Compound; System; Theory; Remark; Result
a-SnO₂; one triplet O2 molecule, at one cell's bottleneck, in a ring of 6 Sn and 6 O atoms, centred 1.28 Å from the nearest atom of the undisturbed glass, closest contact O to O 2.15 Å; rev-vdW-DF2 on r²SCAN+rVV10 geometries; "not checked against measurements; a learned potential made the glass; bonds of the glass change; the search can miss sites where the gas takes an electron or reacts; a lower path may be missing; the top is approximate, as no saddle converged"; "permeation activation energy E_P (maximum along the most favorable pathway through the glass, measured from the free gas) 4.16 eV; activation energy for diffusion, from the most stable site to the top of the easiest path through the glass 2.28 eV"
amorphous Y2Si2O7; one Kr atom, at one cell's bottleneck, in a ring of 4 Y, 2 Si and 6 O atoms, centred 1.39 Å from the nearest atom of the undisturbed glass, closest contact Kr to O 2.71 Å; r²SCAN on r²SCAN+rVV10 geometries; "not checked against measurements; a learned potential made the glass; bonds of the glass change; a lower path may be missing"; "permeation activation energy E_P (maximum along the most favorable pathway through the glass, measured from the free gas) 5.12 eV; activation energy for diffusion, from the most stable site to the top of the easiest path through the glass 3.87 eV"
amorphous GeSe2; one He atom; PBE0-D3(BJ) on r²SCAN+rVV10 geometries; "not checked against measurements; a learned potential made the glass"; "5-cell median of the bottleneck energy on the easiest permeation path through the glass, relative to the permeant in vacuum 0.25 eV; median E_a for diffusion (highest transition state on the easiest route through the glass vs. the most stable site, n = 5 cells) 0.29 eV"
a-Hf₂Si₂O₅N₂; one N2 molecule, at one cell's bottleneck, in a ring of 1 Hf, 5 Si, 4 N and 2 O atoms, centred 2.15 Å from the nearest atom of the undisturbed glass, closest contact N to O 2.32 Å; PBE0-D3(BJ) on r²SCAN+rVV10 geometries; "not checked against measurements; a learned potential made the glass; for the intact gas, which may also react with the glass"; "permeation activation energy E_P (maximum along the most favorable pathway through the glass, measured from the free gas) 2.46 eV; activation energy for diffusion, from the most stable site to the top of the easiest path through the glass 2.16 eV"
a-Sc₂O₃; one Kr atom, at one cell's bottleneck, in a ring of 5 Sc and 5 O atoms, centred 0.7 Å from the nearest atom of the undisturbed glass, closest contact Kr to Sc 2.52 Å; PBE0-D3(BJ) on r²SCAN+rVV10 geometries; "not checked against measurements; a learned potential made the glass; bonds of the glass change; counted from a lower form of the glass; one of the path's saddles is unconfirmed, so the barrier may be too low; a lower path may be missing"; "permeation activation energy E_P (maximum along the most favorable pathway through the glass, measured from the free gas) 6.49 eV; activation energy for diffusion, from the most stable site to the top of the easiest path through the glass 4.38 eV"
a-TiSi₂O₆; one Cl2 molecule, at one cell's bottleneck, in a ring of 1 Ti, 5 Si and 6 O atoms, centred 1.86 Å from the nearest atom of the undisturbed glass, closest contact Cl to O 2.69 Å; r²SCAN+rVV10; "not checked against measurements; a learned potential made the glass; for the intact gas, which may also react with the glass"; "permeation activation energy E_P (maximum along the most favorable pathway through the glass, measured from the free gas) 1.96 eV; activation energy for diffusion, from the most stable site to the top of the easiest path through the glass 2.41 eV; ΔZPE (permeation barrier) 0.05 eV"
a-Y₂O₃; one Ar atom, at one cell's bottleneck, in a ring of 5 Y and 5 O atoms, centred 1.61 Å from the nearest atom of the undisturbed glass, closest contact Ar to O 2.66 Å; PBE0-D3(BJ) on r²SCAN+rVV10 geometries; "not checked against measurements; a learned potential made the glass; bonds of the glass change; one of the path's saddles is unconfirmed, so the barrier may be too low; a lower path may be missing"; "permeation activation energy E_P (maximum along the most favorable pathway through the glass, measured from the free gas) 3.57 eV; activation energy for diffusion, from the most stable site to the top of the easiest path through the glass 2.33 eV"
a-As₂Se₃; one CH4 molecule; rev-vdW-DF2 on r²SCAN+rVV10 geometries; "not checked against measurements; a learned potential made the glass; in some cells one of the path's saddles is unconfirmed, so the barrier may be too low, or a lower path may be missing"; "5-cell median of the bottleneck energy on the easiest permeation path through the glass, relative to the permeant in vacuum 0.89 eV; median E_a for diffusion (highest transition state on the easiest route through the glass vs. the most stable site, n = 5 cells) 0.92 eV"
amorphous GeSe; one H2 molecule, at one cell's bottleneck, centred 2.11 Å from the nearest atom of the undisturbed glass, closest contact H to Se 2.54 Å; r²SCAN+rVV10; "not checked against measurements; a learned potential made the glass"; "permeation activation energy E_P (maximum along the most favorable pathway through the glass, measured from the free gas) 0.66 eV; activation energy for diffusion, from the most stable site to the top of the easiest path through the glass 0.76 eV; ΔZPE (permeation barrier) 0.11 eV"
amorphous SiO₂ structure of typical density obtained via bond-switching moves; one Xe atom, at one cell's bottleneck, in a ring of 7 Si and 7 O atoms, centred 2.25 Å from the nearest atom of the undisturbed glass, closest contact Xe to O 2.77 Å; rev-vdW-DF2 on r²SCAN+rVV10 geometries; "not checked against measurements; the glass is a bond-switching model"; "permeation activation energy E_P (maximum along the most favorable pathway through the glass, measured from the free gas) 2.52 eV; activation energy for diffusion, from the most stable site to the top of the easiest path through the glass 2.39 eV"
a-Na₂Si₂O₅; one H2O molecule, at one cell's bottleneck, in a ring of 4 Na, 2 Si and 6 O atoms, centred 1.45 Å from the nearest atom of the undisturbed glass, closest contact H to O 1.53 Å; rev-vdW-DF2 on r²SCAN+rVV10 geometries; "not checked against measurements; a learned potential made the glass; bonds of the glass change; for the intact gas, which may also react with the glass; a lower path may be missing"; "permeation activation energy E_P (maximum along the most favorable pathway through the glass, measured from the free gas) -0.28 eV; activation energy for diffusion, from the most stable site to the top of the easiest path through the glass 0.74 eV"
a-HfAl₂O₅; one H2 molecule, at one cell's bottleneck, in a ring of 4 Al, 2 Hf and 6 O atoms, centred 1.5 Å from the nearest atom of the undisturbed glass, closest contact H to O 2.08 Å; rev-vdW-DF2 on r²SCAN+rVV10 geometries; "not checked against measurements; a learned potential made the glass; for the intact gas, which may also react with the glass"; "permeation activation energy E_P (maximum along the most favorable pathway through the glass, measured from the free gas) 1.51 eV; activation energy for diffusion, from the most stable site to the top of the easiest path through the glass 0.89 eV"
amorphous GeS2; one N2 molecule; r²SCAN on r²SCAN+rVV10 geometries; "not checked against measurements; a learned potential made the glass; in some cells the top is approximate, as no saddle converged, or one of the path's saddles is unconfirmed, so the barrier may be too low, or the energy may include a settling of the glass"; "5-cell median of the bottleneck energy on the easiest permeation path through the glass, relative to the permeant in vacuum 0.73 eV; median E_a for diffusion (highest transition state on the easiest route through the glass vs. the most stable site, n = 5 cells) 0.73 eV"